| Crystal | Symmetry | Case | Functional | M_tot(host cell + one He atom) − M_tot(host cell) [μB] |
|---|---|---|---|---|
| Ta₂Al₂KRbO₆F₆ | Cm | interstitial He | r2SCAN | 0.00 |
| Sr2Pa2O7 | Fd-3m | interstitial He | SCAN | 0.00 |
| orthorhombic-I ZrO₂ | Pbca | interstitial He | r2SCAN | 0.00 |
| barium zirconium nitride Ba₂Zr₅N₈ | Cm | interstitial He | r2SCAN | 0.00 |
| Sc-Zr-Ru-Cu compound ScZrRuCu | P4/nmm | interstitial He | r2SCAN | 0.00 |
| Sr2ZnO3 | Immm | interstitial He | r2SCAN | 0.00 |
| Lu2OsAl3 | R-3m | interstitial He | r2SCAN | 0.00 |
| lanthanum nickel silicide LaNi₂Si₂ | I4/mmm | interstitial He | r2SCAN | 0.00 |
| NaLaZr7O16 | R3 | interstitial He | r2SCAN | 0.00 |
| Y-Pd-Al compound YPd₂Al₃ | P6/mmm | interstitial He | r2SCAN | 0.00 |
| zirconium titanium nitride Zr₅Ti₄N₁₀ | Cmc2₁ | interstitial He | r2SCAN | 0.00 |
| Ni2IrGa3 | Cmmm | interstitial He | r2SCAN | 0.00 |
| Na3TaO4 | Pmn21 | interstitial He | r2SCAN | 0.00 |
| hafnium germanide Hf₃Ge | I4̄ | interstitial He | r2SCAN | 0.00 |
| Y3SiC | Cmcm | interstitial He | r2SCAN | -0.19 |
| titanium lead carbide Ti₉Pb₂C₆ | P3̄1m | interstitial He | r2SCAN | 0.00 |